Q: What does r2SCAN+rVV10 give for K2LiPaTe4 [P2/m]?
A: The NN Pa–Te separation is 2.93 Å, the NN Li–Te separation is 3.03 Å and the NN K–Te separation is 3.44 Å.

Q: What does r2SCAN+rVV10 give for C8H14O4 [P1]?
A: The NN H–O separation is 0.98 Å, the NN C–H separation is 1.09 Å and the NN C–O separation is 1.23 Å.

Task: estimate the r2SCAN result for CaMnCoGe2 [I-4m2].
Answer: NN Co–Ge separation 2.42 Å, NN Mn–Ge separation 2.42 Å and NN Ca–Ge separation 3.15 Å

Task: estimate the r2SCAN result for Sr3Ni4Sn4 [I-43m].
Answer: NN Ni–Sn separation 2.54 Å and NN Sr–Sn separation 3.25 Å

Task: estimate the r2SCAN+U result for Cu3Ti2Nb2O12 [C2/m].
Answer: NN Cu–O separation 1.95 Å, NN Ti–O separation 1.97 Å and NN Nb–O separation 1.98 Å

Q: What does r2SCAN give for TiCu [P4mm]?
A: The shortest Cu–Cu distance is 2.51 Å and the NN Ti–Cu separation is 2.60 Å.

Q: What does r2SCAN give for CaMnOS [Pnma]?
A: The NN Mn–O separation is 1.95 Å, the NN Ca–O separation is 2.29 Å and the NN Mn–S separation is 2.44 Å.

Task: estimate the r2SCAN+U result for Ac2CuMnO6 [C2/m].
Answer: NN Mn–O separation 1.92 Å, NN Cu–O separation 1.97 Å and NN Ac–O separation 2.62 Å

Q: What does r2SCAN+rVV10 give for NaICl3 [C2/m]?
A: The NN I–Cl separation is 2.50 Å and the NN Na–Cl separation is 2.76 Å.

Q: What does r2SCAN give for CuHF3 [P21/c]?
A: The NN H–F separation is 1.05 Å and the NN Cu–F separation is 1.90 Å.

Q: What does r2SCAN give for Sr2GaSn3 [Cm]?
A: The NN Ga–Sn separation is 2.72 Å and the NN Sr–Ga separation is 3.24 Å.

Task: estimate the r2SCAN result for Y2MgPd3 [P-3m1].
Answer: NN Mg–Pd separation 2.80 Å and NN Y–Pd separation 2.88 Å

Q: What does r2SCAN+rVV10 give for C36H26S4 [P-1]?
A: The NN C–H separation is 1.08 Å, the shortest C–C distance is 1.37 Å and the NN C–S separation is 1.74 Å.

Task: estimate the r2SCAN result for CaYAu4 [Amm2].
Answer: NN Y–Au separation 2.94 Å, shortest Au–Au distance 2.95 Å and NN Ca–Au separation 2.97 Å

Q: What does r2SCAN+rVV10 give for ordered BiSb0.5As1.5 [Pmmn]?
A: The NN Sb–As separation is 2.73 Å and the NN Bi–As separation is 2.87 Å.

Task: estimate the r2SCAN result for BaMgPdSn2 [P4/nmm].
Answer: NN Pd–Sn separation 2.73 Å, NN Mg–Sn separation 2.97 Å and NN Ba–Sn separation 3.62 Å

Task: estimate the r2SCAN+rVV10 result for W3MoTe2Se2S4 [P3m1].
Answer: NN Mo–S separation 2.43 Å, NN W–S separation 2.43 Å, NN W–Se separation 2.53 Å and NN W–Te separation 2.69 Å

Q: What does r2SCAN give for BaAgZn [P-6m2]?
A: The NN Ag–Zn separation is 2.71 Å and the NN Ba–Ag separation is 3.54 Å.

Task: estimate the r2SCAN result for K2OsF6 [P-3m1].
Answer: NN Os–F separation 1.95 Å and NN K–F separation 2.76 Å

Task: estimate the r2SCAN result for SrFe2AsP [I4mm].
Answer: NN Fe–P separation 2.31 Å, NN Fe–As separation 2.42 Å and NN Sr–P separation 3.27 Å

Task: estimate the r2SCAN result for Sc2Ir2Zn [C2/c].
Answer: shortest Ir–Ir distance 2.51 Å, NN Ir–Zn separation 2.54 Å and NN Sc–Ir separation 2.70 Å

Task: estimate the r2SCAN result for Ba7EuIr2O12 [R32].
Answer: NN Ir–O separation 2.08 Å, NN Eu–O separation 2.39 Å and NN Ba–O separation 2.59 Å

Q: What does r2SCAN give for AgPbCuO4 [Imma]?
A: The NN Cu–O separation is 1.88 Å, the NN Pb–O separation is 2.15 Å and the NN Ag–O separation is 2.24 Å.

Task: estimate the r2SCAN result for Na2MgZrSe4 [P2/m].
Answer: NN Zr–Se separation 2.69 Å, NN Mg–Se separation 2.73 Å and NN Na–Se separation 2.93 Å